With DFT (r2SCAN), we obtain for a Ge dangling bond (backed by two O and one Ge) with B in place of the Ge near the interface of GeO2 on Ge(001) (model 2) (1.2 Å deep in a-GeO$_{2}$, measured from interface 1) (remark: one site in one model; not checked against measurements) a passivation reaction energy (negative if exothermic) exchanging atoms with α-rhombohedral B and Ge (Fermi level at mid-gap of Ge) of -2.04 eV.